Simulation summary

Within r2SCAN, MgZr₄N₅ (I4/m) is found to have a modulus of rigidity (G) of 168 GPa and a modulus of elasticity of 410 GPa.
Mg₃Pt₃Au₂B (C2/m) was studied in r2SCAN, where its bulk elastic modulus equals 135 GPa.
Mg2ZnO3 (C2/m) (ion: H, by: interstitial, directions: 3) was studied in r2SCAN (on a learned potential's structures, which DFT didn't relax again where its forces were small, with any size correction from that potential's own relaxations) (remark: here with no correction for the supercell's size), where its hydrogen interstitial migration energy for three-dimensional diffusion equals 0.59 eV.
Within r2SCAN+rVV10, SrGeTe₂ (P4/mmm) is found to have a mass density of 5.34 g/cm^3 and a cohesive energy per atom of 3.64 eV/atom.
a (100)-oriented zinc oxide surface (Cmmm) was studied in r2SCAN, where its surface energy equals 0.66 J/m^2.
SrIr4Al2Si2 (P4/mmm) was studied in r2SCAN, where its average volume per atom equals 15.7 Å^3/atom.
Within r2SCAN+rVV10, Pb₃Se₂S (Cmcm) is found to have a computed min. direct gap of 1.26 eV.
LiAgMg3Ge2S8 (P-4) was studied in HSE06, where its computed min. direct gap equals 3.10 eV and its computed band gap with SOC equals 2.99 eV.
Within r2SCAN, the (101) surface of NdOsGeSi2 (I4mm) is found to have a surface energy of 1.48 J/m^2.
AgCdZnTe3 (P-3m1) was studied in r2SCAN+rVV10, where its average volume per atom equals 29.9 Å^3/atom.
Within r2SCAN+rVV10, AlPoAt (Pnma) is found to have an average volume per atom of 38.5 Å^3/atom.
a (0001)-oriented ZnAl surface (R3̄m) (slab: large) was studied in r2SCAN, where its Cl adsorption energy (r2SCAN) equals -1.00 eV.
La₃GaHf₅Se₃S₁₀ (C2/m) was studied in r2SCAN, where its average volume per atom equals 24.4 Å^3/atom.
NiMnF₈ (I4̄) was studied in r2SCAN+rVV10, where its largest atom-resolved magnetic moment equals 2.25 Bohr magnetons, its magnetisation μ0M equals 0.00 T and its energetic preference for ferromagnetism over the lowest-lying alternative ordering equals -2 meV per magnetic atom.
Within r2SCAN, a B interstitial (Bᵢ) in CaPd₄Al (Cmmm) is found to have a binding energy Eb of one inserted B atom of -0.37 eV, a volume occupied by a single inserted B atom of 13.0 Å^3 and a Δμ_tot of the cell upon incorporation of a single B atom of 0.00 Bohr magnetons.
Within HSE06, CsAl7O2N6 (I-4m2) is found to have a computed band gap of 3.85 eV.
Within r2SCAN, ScGa2AlO6 (Pna21) is found to have a heat of formation of -2.81 eV/atom.
Bi₁₂SnO₂₀ (I23) was studied in r2SCAN, where its average volume per atom equals 16.4 Å^3/atom.
The (10-2) surface of Lu4Mn4B13C3 (Pm) was studied in r2SCAN, where its surface energy equals 2.57 J/m^2.
Rb₅SnO₃ (C2/m) was studied in r2SCAN+rVV10, where its heat of formation equals -1.30 eV/atom.
TiV₂O₇ (Pa3̄) was studied in evGW0 from r2SCAN, where its minimum direct band gap (evGW0) equals 4.15 eV.
Within r2SCAN, Hf2N2Po (P21/m) is found to have a mass density of 10.54 g/cm^3, an E_hull (compound itself excluded from the hull) of 9 meV per atom and a cohesive energy per atom of 6.43 eV/atom.
Within r2SCAN, B₃AsP₂ (Cmc2₁) is found to have a heat of formation of -0.34 eV/atom.
a (111)-oriented Ba₅Pt₂Ga₂O₅ surface (P4/nmm) was studied in r2SCAN, where its surface energy equals 0.53 J/m^2.